Calculated properties

* zinc blende beryllium selenide: r2SCAN ρ_calc 4.23 g/cm^3, energy above the convex hull of competing phases -939 meV atom⁻¹, E_coh 4.11 eV per atom [expt.: density = 4.315 g/cm³ (sphalerite), cohesive energy = 725 kJ/mol, or 3.76 eV per atom (heats of formation)]
* calcium metagermanate perovskite (#62): r2SCAN ρ_calc 5.15 g/cm^3, energy above the convex hull of competing phases 65 meV atom⁻¹, E_coh 5.37 eV per atom [expt.: density = 5.17 g/cm³ (perovskite)]
* tetragonal CuLiO (#139): r2SCAN+U+rVV10 ρ_calc 4.30 g/cm^3, energy above the convex hull of competing phases -19 meV atom⁻¹
* rhombohedral BeZn3S4 (#160): r2SCAN ρ_calc 3.78 g/cm^3, energy above the convex hull of competing phases 36 meV atom⁻¹, E_coh 3.50 eV per atom
* rhombohedral InBiSe3 (#160): r2SCAN+rVV10 ρ_calc 6.85 g/cm^3, energy above the convex hull of competing phases 4 meV atom⁻¹, E_coh 3.21 eV per atom
* tetragonal GaPt5P (#123): r2SCAN ρ_calc 16.94 g/cm^3, energy above the convex hull of competing phases -15 meV atom⁻¹, E_coh 5.43 eV per atom, Fermi-level density of states 0.14 per eV per atom
* cubic HfMgF6 (#225): r2SCAN ρ_calc 4.18 g/cm^3, energy above the convex hull of competing phases -10 meV atom⁻¹, E_coh 5.66 eV per atom
* orthorhombic Ni2Y7Te2 (#44): r2SCAN ρ_calc 5.62 g/cm^3, energy above the convex hull of competing phases -1 meV atom⁻¹, E_coh 4.62 eV per atom, Fermi-level density of states 0.67 per eV per atom
* Li2ZnSnTe4 (I-42m): r2SCAN+rVV10 ρ_calc 4.81 g/cm^3, energy above the convex hull of competing phases 17 meV atom⁻¹, E_coh 2.93 eV per atom
* SrNi5P2 (R-3m): r2SCAN ρ_calc 6.62 g/cm^3, energy above the convex hull of competing phases 78 meV atom⁻¹, E_coh 4.52 eV per atom, Fermi-level density of states 0.68 per eV per atom
* hexagonal Ga9Ni2K (#191): r2SCAN ρ_calc 6.16 g/cm^3, energy above the convex hull of competing phases 46 meV atom⁻¹, E_coh 3.21 eV per atom, Fermi-level density of states 0.28 per eV per atom
* ScMo2O6 (P42/mnm), no spin: r2SCAN ρ_calc 5.45 g/cm^3, E_coh 6.09 eV per atom, Fermi-level density of states 0.281 per eV per atom
* trigonal ordered InSe0.5S0.5 (#156): vdW-DF-cx ρ_calc 4.42 g/cm^3, energy above the convex hull of competing phases 138 meV atom⁻¹
* hexagonal SnZrSc (#194): r2SCAN ρ_calc 6.40 g/cm^3, energy above the convex hull of competing phases 44 meV atom⁻¹, E_coh 4.91 eV per atom, Fermi-level density of states 0.98 per eV per atom
* rhombohedral Sc5SbTe4 (#166): r2SCAN+rVV10 ρ_calc 5.62 g/cm^3, energy above the convex hull of competing phases -2 meV atom⁻¹, E_coh 4.72 eV per atom, Fermi-level density of states 0.60 per eV per atom
* rhombohedral ordered InSb0.5P0.5 (#160): r2SCAN ρ_calc 5.23 g/cm^3, energy above the convex hull of competing phases 65 meV atom⁻¹, E_coh 2.93 eV per atom, Fermi-level density of states 0.02 per eV per atom